DFT results

RPBE//rev-vdW-DF2 predicts that Ru(cyclo[CCHCHCHCHCH])(chd)* dissociation on Ru(10-11) (forming Ru(chd)* + cyclo[CCHCHCHCHCH]*) (chd: 1,3-cyclohexadiene) has an activation barrier relative to the adsorbed reactant of 0.63 eV.
rev-vdW-DF2 gives the reaction cyclo[CH(SiCl3)CHCHCHCH]* → (Cp)* + SiCl3* on Co/Si-terminated CoSi(100) (remark: this method missed its lab check) an activation barrier relative to the adsorbed reactant of 1.18 eV and an ETS − E(gas-phase reactant) of -0.40 eV.
optB88-vdW//rev-vdW-DF2 predicts that the reaction CH3C(CH)(CH3)NH2* → CH3C(C)(CH3)NH2* + H* on Rh(111) (remark: the same calculation in rev-vdW-DF2 missed its lab check) has an activation barrier relative to the adsorbed reactant of 0.39 eV.
RPBE//rev-vdW-DF2 predicts that the elementary step CH3CH* + * → CH3C* + H* on θ-CuAl2(001) with Al termination (remark: the surface itself rearranges) has an activation barrier relative to the adsorbed reactant of 1.35 eV.
optB88-vdW//rev-vdW-DF2 gives the reaction CH2OH* → HCHO* + H* on Si-terminated CoSi2(111) (remark: the same calculation in rev-vdW-DF2 missed its lab check) an activation barrier relative to the adsorbed reactant of 0.89 eV.
optB88-vdW//rev-vdW-DF2 predicts that the reaction Ni(PF3)4* → Ni(PF3)3* + PF3* on Al/Ni-terminated NiAl(110) precovered with 12.2 Al per nm² (1.64 nm² cell) (remark: the same calculation in rev-vdW-DF2 missed its lab check on clean surfaces' barriers) has an activation barrier relative to the adsorbed reactant of 0.94 eV, an ETS − E(gas-phase reactant) of 0.29 eV and a difference in gas-referenced transition-state energy between the covered and clean surfaces (covered − clean) of -0.28 eV.
optB88-vdW//rev-vdW-DF2 gives scission of surface-bound C2H5 into surface-bound CH3 and CH2 on Mo(110) (remark: the same calculation in rev-vdW-DF2 missed its lab check) an activation barrier relative to the adsorbed reactant of 1.22 eV.
rev-vdW-DF2 predicts that the bond scission of adsorbed CH2C(N)CHO that gives CH2C(N)CO* and H* on copper (111) (remark: this method missed its lab check) has an activation barrier relative to the adsorbed reactant of 1.25 eV.